Simulation summary

Niobium replacing silicon at the Shockley partial of 30° character in Si in Fd-3m, no. 227 (Burgers vector 1/6⟨112⟩, line along ⟨110⟩, glide plane (111), core structure: glide set, with its core atoms paired along the line, one defect per 15.4 Å of line) was studied in r2SCAN (remark: not checked against measurements), where its +1/0 charge-state transition energy at the dislocation core, referenced to the bulk valence band edge equals 0.31 eV, its (+1/0) transition level above the bulk valence band maximum for the defect in bulk material equals 0.21 eV and its (0/-1) transition level above the bulk valence band maximum for the defect in bulk material equals 0.39 eV.
Within r2SCAN, a Ga atom (bonded to 4 O; 3.04 Å from the defect) at an O vacancy holding two H (charge 0; as two H on metals; the missing O was bonded to 3 In and 1 Ga; nearest metals In at 1.9 Å, In at 2.1 Å, Ga at 2.4 Å, In at 2.5 Å and In at 3.9 Å) in amorphous In-Ga oxide (In:Ga = 1:1) (remark: such values missed their lab check; a learned potential made the glass) is found to have a C_Q(⁷¹Ga) of -27.7 MHz and an asymmetry parameter of the nuclear quadrupole interaction of 0.73.